Ru-Ag compound RuAg (space group P-6m2); GGA-PBEsol; density of states within about 0.2 eV of the Fermi level: 1.430 states/eV per atom; spin polarisation near the Fermi level: -1.21 %
SnNaTeSe (space group R3m), at 8 GPa; r2SCAN+rVV10; density of states within about 0.2 eV of the Fermi level: 0.329 states/eV per atom; mean Fermi velocity: 5.595 10⁵ m/s
nickel antimonide Ni3Sb (space group Pm-3m); GGA-PBEsol; density of states within about 0.2 eV of the Fermi level: 0.862 states/eV per atom; mean Fermi velocity: 2.709 10⁵ m/s
zinc tin sulfide ZnSnS2 (space group P4mm); rev-vdW-DF2; density of states within about 0.2 eV of the Fermi level: 0.179 states/eV per atom; mean Fermi velocity: 4.180 10⁵ m/s
NaCl-type hafnium monocarbide, -3% uniaxial strain along [001]; optB88-vdW; density of states within about 0.2 eV of the Fermi level: 0.136 states/eV per atom; energy relative to the unstrained cell: 18.90 meV/atom; uniaxial stress, positive in tension: -16.66 GPa
ordered Ta0.5Nb0.5Si (space group R-3m); r²SCAN; density of states within about 0.2 eV of the Fermi level: 0.574 states/eV per atom; mean Fermi velocity: 5.261 10⁵ m/s
bismuth vanadium sulfide BiVS4 (space group P-6m2); r2SCAN+rVV10; density of states within about 0.2 eV of the Fermi level: 0.531 states/eV per atom; spin polarisation near the Fermi level: 18.74 %; largest spin moment on one atom: 1.194 μB
titanium niobium germanide Ti2NbGe6 (space group C222); GGA-PBE; density of states within about 0.2 eV of the Fermi level: 0.353 states/eV per atom
In4NAs3 (space group R3m), +2.4% biaxial strain in the (10-10) plane; GGA-PBE; density of states within about 0.2 eV of the Fermi level: 0.111 states/eV per atom
Y-Ga compound YGa6 (space group Pm-3m); GGA-PBEsol; density of states within about 0.2 eV of the Fermi level: 0.623 states/eV per atom
chromium manganese gallium nitride CrMn2GaN (space group P4/mmm), -3% biaxial strain in the (001) plane; GGA-PBE; density of states within about 0.2 eV of the Fermi level: 0.738 states/eV per atom; spin polarisation near the Fermi level: -12.36 %; largest spin moment on one atom: 1.780 μB
Cr2CoGa (space group Fm-3m); GGA-PBE; density of states within about 0.2 eV of the Fermi level: 1.129 states/eV per atom; mean Fermi velocity: 1.777 10⁵ m/s; spin polarisation near the Fermi level: 67.10 %; largest spin moment on one atom: 2.257 μB
Mg2MoN2Br (space group P-6m2); rSCAN (remark: doubtful); density of states within about 0.2 eV of the Fermi level: 0.338 states/eV per atom
tin zinc oxide Sn4ZnO5 (space group R-3m); GGA-PBE; density of states within about 0.2 eV of the Fermi level: 0.072 states/eV per atom
titanium vanadium oxide TiVO4, two-dimensional structure, +1.5% uniaxial strain in its plane, at right angles to a shortest lattice vector, other dimensions held; GGA-PBEsol; density of states within about 0.2 eV of the Fermi level: 0.535 states/eV per atom; spin polarisation near the Fermi level: 99.80 %; largest spin moment on one atom: 0.944 μB; energy relative to the unstrained cell: 2.282 meV/atom; uniaxial stress, positive in tension: 2.174 N/m
Ni-Ga-Bi compound Ni2GaBi (space group Pmn21), +1.6% biaxial strain in the (001) plane; revPBE; density of states within about 0.2 eV of the Fermi level: 0.613 states/eV per atom